Simulation summary

LiSe8 (C2/m) by LDA (remark: without LO-TO splitting) => highest-frequency Γ mode without LO–TO splitting 389 cm^-1